We ran hybrid DFT (HSE06) on an N vacancy near the interface of Si3N4 on Si(001) (4.3 Å into the amorphous Si3N4 from interface 2, at a site bonded to 3 Si) (remark: one site in one model; this method missed its lab check) and found that its unrelaxed charge transition level (0 → +1, initial-state geometry) with respect to the valence band top of Si is -0.27 eV, its relaxation energy after the vertical transition from charge 0 to +1 is 0.88 eV and its ΔQ (+1/0) is 3.3 amu^½ Å.

When a V_Si defect near SiO2-covered Si(001) (model 3) (Si side of interface 2, 4.8 Å in, site bound to 4 Si) is calculated with hybrid DFT (HSE06) (remark: one site in one model; a nearby site is lower; a lower state of another sort isn't counted; the defect moves or rebonds away from this site; this method missed its lab check; includes rebonding), the unrelaxed charge transition level (0 → -1, initial-state geometry) with respect to the valence band top of Si is 1.12 eV, the relaxation energy after the vertical transition from charge 0 to -1 is 0.64 eV, the unrelaxed charge transition level (-1 → 0, initial-state geometry) with respect to the valence band top of Si is 0.55 eV and the ΔQ (0/-1) is 10.0 amu^½ Å.

When V_N near the Si2N2O/Si(001) interface (Si side of interface 2, 0.4 Å in, site bound to 3 Si) is calculated with hybrid DFT (HSE06) (remark: one site in one model; a metastable level; this method missed its lab check), the unrelaxed charge transition level (0 → -1, initial-state geometry) with respect to the valence band top of Si is 1.36 eV, the relaxation energy after the vertical transition from charge 0 to -1 is 0.32 eV, the unrelaxed charge transition level (-1 → 0, initial-state geometry) with respect to the valence band top of Si is 0.81 eV, the relaxation energy after the vertical transition from charge -1 to 0 is 0.23 eV and the ΔQ (0/-1) is 1.9 amu^½ Å.